clean Mo(110), surface Mo atom (bonded to 10 Mo, and to N of the adsorbate; 0.2 Å above the adsorbate-free surface's top heavy atom) beside intact adsorbed Mo(NMe2)4, adsorbed at an areal density of 0.89/nm²
functional: r²SCAN ΔSCF on r²SCAN+rVV10 geometries
remark: its lab check passed, but had no case like this; partly dissociated, with a bond stretched by over 18%
BE(Mo 3d5/2) relative to the Fermi edge with single-line experimental calibration: 227.94 eV
EB(Mo 3d5/2) − EB(substrate Mo 3d5/2): 0.04 eV
initial-state term of ΔEB(Mo 3d5/2) relative to the substrate line: 0.16 eV
screening component of the substrate-referenced molybdenum 3d5/2 binding-energy shift: -0.12 eV